We ran r2SCAN+rVV10 on WFeBi₂ in P3m1, #156 (remark: the magnetic order is undecided) and found that its magnetic moment per atom is 0.67 μ_B/atom. We ran r2SCAN on Ba₂ZnIrO₆ in R3̄m, #166 and found that its magnetic moment per atom is 0.00 μ_B/atom. We ran r2SCAN on CuSiO in C222, #21 and found that its magnetic moment per atom is 0.00 μ_B/atom. We ran r2SCAN+U on CrRe2O2F7 in C2/c (remark: the magnetic order is undecided) and found that its magnetic moment per atom is 0.00 μ_B/atom. We ran PBEsol on HoIr₃ in Pm3̄m, #221 (remark: 4f moments left out) and found that its magnetic moment per atom is 0.00 μ_B/atom. We ran r2SCAN+U on CoGaNbO₆ in Pnc2, #30 and found that its magnetic moment per atom is 0.11 μ_B/atom. When Li₂AgF₆ in P2₁/c, #14 is calculated with r2SCAN (remark: the magnetic order is undecided), the magnetic moment per atom is 0.11 μ_B/atom. We ran r2SCAN+rVV10 on ZrWS₅ in P2₁/m, #11 and found that its magnetic moment per atom is 0.00 μ_B/atom.